Simulation summary

1. Li2PtAl(331) surface (space group #216): r²SCAN+rVV10 specific surface energy 1.21 J m⁻²
2. BaAg (space group Pnma), (201) surface: r2SCAN specific surface energy 0.51 J m⁻²
3. CsTa3Se6 (space group P31m), (11-20) surface: PBE specific surface energy 0.17 J m⁻²
4. YAgGe(20-21) surface (space group #189): PBE specific surface energy 1.14 J m⁻²